DFT results

Compound & Symmetry & Method & Result \\
\hline
Zr2PH2 & P-3m1 & PBEsol & superconducting coherence length in the clean limit 3490 nm; twice the first moment of the Eliashberg function α²F(ω) 884 meV²; London magnetic penetration depth of the defect-free crystal 44 nm; ω_ln 25.7 meV \\
PdBi2 & I4/mmm & PBEsol & superconducting coherence length in the clean limit 231 nm; twice the first moment of the Eliashberg function α²F(ω) 48 meV²; superconducting gap anisotropy on the Fermi surface 42 %; London magnetic penetration depth of the defect-free crystal 41 nm; ω_ln 5.9 meV \\
Hf4PdAg & P4/mmm & PBEsol & superconducting coherence length in the clean limit 1887 nm; twice the first moment of the Eliashberg function α²F(ω) 55 meV²; London magnetic penetration depth of the defect-free crystal 63 nm; ω_ln 9.5 meV \\
BaTl3 & P63/mmc & PBEsol & superconducting coherence length in the clean limit 223 nm; twice the first moment of the Eliashberg function α²F(ω) 31 meV²; superconducting gap anisotropy on the Fermi surface 23 %; London magnetic penetration depth of the defect-free crystal 65 nm; ω_ln 4.8 meV \\
LaCuGeH & P-3m1 & PBEsol & superconducting coherence length in the clean limit 1249 nm; twice the first moment of the Eliashberg function α²F(ω) 744 meV²; London magnetic penetration depth of the defect-free crystal 63 nm; ω_ln 17.7 meV \\
SrBiSb & P21/m & PBEsol & superconducting coherence length in the clean limit 1216 nm; twice the first moment of the Eliashberg function α²F(ω) 37 meV²; superconducting gap anisotropy on the Fermi surface 136 %; London magnetic penetration depth of the defect-free crystal 57 nm; ω_ln 6.1 meV \\
Y2ReOs3 & P63/mmc & PBEsol & superconducting coherence length in the clean limit 17 nm; twice the first moment of the Eliashberg function α²F(ω) 215 meV²; superconducting gap anisotropy on the Fermi surface 34 %; London magnetic penetration depth of the defect-free crystal 66 nm; ω_ln 12.1 meV \\
ZrHg3 & Pm-3m & PBEsol & superconducting coherence length in the clean limit 418 nm; twice the first moment of the Eliashberg function α²F(ω) 64 meV²; superconducting gap anisotropy on the Fermi surface 55 %; London magnetic penetration depth of the defect-free crystal 53 nm; ω_ln 8.8 meV \\
Sc3PbN & Pm-3m & PBEsol & superconducting coherence length in the clean limit 435 nm; twice the first moment of the Eliashberg function α²F(ω) 371 meV²; superconducting gap anisotropy on the Fermi surface 106 %; London magnetic penetration depth of the defect-free crystal 68 nm; ω_ln 23.2 meV \\
titanium(III) oxyfluoride & P4/mmm & PBEsol & superconducting coherence length in the clean limit 261 nm; twice the first moment of the Eliashberg function α²F(ω) 636 meV²; superconducting gap anisotropy on the Fermi surface 370 %; London magnetic penetration depth of the defect-free crystal 45 nm; ω_ln 28.2 meV \\
tantalum dihydride & Fm-3m & PBEsol & superconducting coherence length in the clean limit 102 nm; twice the first moment of the Eliashberg function α²F(ω) 1449 meV²; superconducting gap anisotropy on the Fermi surface 33 %; London magnetic penetration depth of the defect-free crystal 40 nm; ω_ln 15.1 meV \\
Li2PdPb & F-43m & PBEsol & superconducting coherence length in the clean limit 1993 nm; twice the first moment of the Eliashberg function α²F(ω) 143 meV²; London magnetic penetration depth of the defect-free crystal 35 nm; ω_ln 8.7 meV \\
Y2In5Ge & Pmmm & PBEsol & superconducting coherence length in the clean limit 5993 nm; twice the first moment of the Eliashberg function α²F(ω) 68 meV²; London magnetic penetration depth of the defect-free crystal 43 nm; ω_ln 11.2 meV \\